the reaction N2H4* → 2 NH2* on Rh(111) precovered with 1.3 acac per nm², 1.57 nm² cell, acac: acetylacetonate
functional: rev-vdW-DF2
nitrogen–nitrogen distance in the transition structure (bond being broken): 2.15 Å
magnitude of the imaginary vibrational wavenumber at the saddle point, slab kept rigid: 185 cm⁻¹
q_Bader(ads) at the TS: -0.10 e
E_ZPE(TS) − E_ZPE(IS): -0.14 eV

the reaction Pt(CH3)2* → Pt(CH2)(CH3)* + H* on Si-terminated PtSi(011) (axes b < a < c)
functional: r2SCAN+rVV10//rev-vdW-DF2
remark: the same calculation in rev-vdW-DF2 missed its lab check; a pose with a barely broken bond is lower
Ea from the adsorbed reactant: 1.63 eV

Si-terminated fluorite CoSi2(111) / CsCl-type RhAl(110) junction, listed from the bottom up, strained by up to 2%, each crystal's close-packed rows turned from the last one's by 9°
functional: r2SCAN + Landauer transport
remark: this method missed its lab check on sharp joins of pure metals; an idealized interface
resistance-area product: 3.91 fΩ m²
⟨R⟩ for electrons incident from the bottom CoSi2: 78.4 %
mean R for electrons entering the interface from the upper RhAl: 58.5 %
specific Landauer conductance (per unit area): 0.1752 ×10¹⁵ S/m²

the gas-phase dissociative electron attachment e⁻ + MgH(OMe) → MgH + OCH3⁻
functional: B2GP-PLYP-D3(BJ)//ωB97X-D3(BJ)
remark: not checked against measurements
thermodynamic energy threshold E_thr at 0 K: 2.68 eV

KNbO3 (perovskite), (001) film at +1% biaxial strain, space group Amm2
functional: G0W0@PBEsol on r2SCAN+rVV10 geometries
remark: not checked against measurements
calculated bandgap energy: 3.71 eV

missing O atom near the interface of amorphous HfO2 with amorphous InGaZnO4, 2.6 Å into the amorphous InGaZnO4 from interface 2, total charge 0, reaction: the O vacancy + H2 → 2 H on its cations
functional: DFT (r2SCAN)
remark: one path at one site in one model; not checked against measurements
ETS − EIS: 0.51 eV
reverse barrier: 1.07 eV
energy difference between final and initial states, E_f − Ei: -0.57 eV

dipolar dissociation (DD) channel e⁻ + PdO(OH) → [OH]⁻ + [PdO]⁺ + e⁻ (gas phase)
functional: PBE0-D3(BJ)//ωB97X-D3(BJ)
remark: not checked against measurements
thermodynamic energy threshold E_thr at 0 K: 10.01 eV

4H-carborundum, O_i, lowest-energy configuration for each charge state
functional: hybrid DFT (HSE06)
remark: not checked against measurements
lowest principal value of the force dipole tensor at defect charge q = -2, Fermi level at the top of the valence band (positive when it dilates the crystal): 11.0 eV
P2 (principal elastic dipole components ordered P1 ≤ P2 ≤ P3, positive = expansive), q = -2, EF = E_VBM: 11.0 eV
largest principal elastic dipole component, q = -2, Fermi level referenced to and set at the VBM (positive sign for lattice dilation): 21.8 eV

the reaction Al(CH3)F* → AlF* + CH3* on Mo(110)
functional: optB88-vdW//rev-vdW-DF2
remark: the same calculation in rev-vdW-DF2 missed its lab check; no saddle, as the path falls straight to the products
peak energy of the proposed reaction pathway with respect to the adsorbed reactant: 0.14 eV

gas-phase reaction ZnH(iPr) → ZnH2 + propene
functional: r2SCAN-D4//PBE0-D3(BJ)
remark: not checked against measurements
HTS − H_reactants at 298 K, single step: 165.0 kJ/mol

Si (elemental silicon), Zn_Si-Fe_i, charge -1, spin 3/2, about C3v symmetry, nucleus: Si with 4 Si at 2.34 to 2.37 Å, 4.44 Å from the atom with the most spin, mean of 6 alike
functional: DD-PBE0 on HSE06 geometries
remark: the isotropic part lacks core polarization
isotropic hyperfine constant a(²⁹Si): -3.05 MHz
axial component b of the ²⁹Si hyperfine tensor (A∥ = a + 2b): -0.44 MHz

IF2 + F⁺ + 2e⁻ channel in the electron ionization of gas-phase IF3
functional: ωB97M-V//ωB97X-D3(BJ)
remark: not checked against measurements
thermodynamic energy threshold E_thr at 0 K: 20.40 eV

amorphous mixed oxide of indium, gallium and zinc in the atomic proportions 1:1:2, O atom (neighbours Zn at 1.95 Å (which has 4 O), In at 2.16 Å (5 O), In at 2.17 Å (5 O); 3.26 Å from the defect) at an O vacancy holding one H (charge 0; as H on metal; the missing O was bonded to 1 In, 1 Ga and 2 Zn; nearest metals In at 2.0 Å, In at 2.0 Å, Zn at 2.1 Å, Ga at 2.6 Å and Zn at 3.3 Å)
functional: DFT (r2SCAN)
remark: a learned potential made the glass; it may ionize in a larger cell; this form is never the stable one in HSE06
spin-up minus spin-down s-electron count in the atomic PAW sphere: 0.009 electrons
p-electron spin moment of the atom within its PAW sphere: 0.040 electrons

a single Mo adatom on Cu(110) under 3% of biaxial tension
functional: transition-state theory on RPBE with r2SCAN+rVV10's prefactor
remark: not checked against measurements; the adatom is metastable, as it's lower once it enters or rearranges the surface
hopping rate per path in the easiest direction at 25 °C: 5e+09 s⁻¹
hopping rate per path in the easiest direction at 100 °C: 1.6e+10 s⁻¹
hopping rate per path in the easiest direction at 250 °C: 5.8e+10 s⁻¹

orthorhombic ordered Hf0.5Zr0.5O2 (Cmmm, #65), Ga_Zr
functional: DFT (r2SCAN)
shortest Ga–O separation, defect charge +2: 1.81 Å
Ga displacement from the ideal lattice site, charge state +2: 0.64 Å
shortest Ga–O separation, defect charge 0: 1.98 Å
Ga displacement from the ideal lattice site, charge state 0: 0.08 Å

rutile TiO2 with 2 Dy for Ti and 1 O vacancy in 16 formula units, lowest arrangement found, stress-free, space group P1
functional: r2SCAN+rVV10
remark: not checked against measurements; the rutile cell is partly reconstructed; the rutile cell can't hold a distortion that may lower it; 4f levels left out
O-projected weight of the valence band edge: 0.98
relative contribution of Ti orbitals to the CB edge: 0.93
relative contribution of O orbitals to the CB edge: 0.06